DFT results

Compound  Space group  Case  Method  Density of states within about 0.4 eV of the Fermi energy [states/eV per atom]
Hf5TiN6  P-3m1  substitutional tantalum on the hafnium site (Ta_Hf) (site 2 of 3), 1-in-20 replacement  DFT-r2SCAN  0.314